Task: estimate the r2SCAN+rVV10 result for beta-MnS.
Answer: density 3.44 g/cm³, energy above competing phases -66 meV/atom and cohesive energy 4.37 eV/atom
In experiments on it, the density is 3.289 g/cm³ (β). In experiments on MnS (Fm-3m), the cohesive energy is 773.7 kJ/mol (298.15 K, atomisation enthalpy at 298 K).

Q: What does r²SCAN give for Zr6ON2 in P42/mnm?
A: The density is 6.78 g/cm³, the cohesive energy is 6.75 eV/atom and the states at Fermi level is 0.37 per eV per atom.

Task: estimate the r2SCAN+rVV10 result for MgGa₂SiN₄ in I-42m, #121.
Answer: density 4.72 g/cm³, energy above competing phases 28 meV/atom and cohesive energy 5.01 eV/atom

Task: estimate the r2SCAN+rVV10 result for CaIrSn in P4/nmm, #129.
Answer: density 8.53 g/cm³, energy above competing phases 28 meV/atom, cohesive energy 5.03 eV/atom and states at Fermi level 0.46 per eV per atom

Task: estimate the r²SCAN result for Y₃As₂Te in I4/mmm, #139.
Answer: density 5.75 g/cm³, energy above competing phases 59 meV/atom, cohesive energy 5.13 eV/atom and states at Fermi level 0.27 per eV per atom

Task: estimate the r²SCAN result for Al₂TiO₅ in Pnma, #62.
Answer: density 3.90 g/cm³, energy above competing phases 298 meV/atom and cohesive energy 6.28 eV/atom
Experimentally, Al2TiO5 (tielite (pseudobrookite type), Cmcm) has a density of 3.73 g/cm³.

Task: estimate the r2SCAN+rVV10 result for Cu₂ZnSiTe₃S in Cm, #8.
Answer: density 5.52 g/cm³, energy above competing phases 45 meV/atom and cohesive energy 3.44 eV/atom

Q: What does r2SCAN+rVV10 give for Ag₂CdGeTe₂Se₂ in C2, #5?
A: The density is 5.92 g/cm³, the energy above competing phases is 34 meV/atom and the cohesive energy is 3.01 eV/atom.